Computed values

Crystal	Symmetry	Functional	Modulus of rigidity (G) [GPa]	Young's modulus E [GPa]
VWN2	Pbcm, #57	r2SCAN	187	462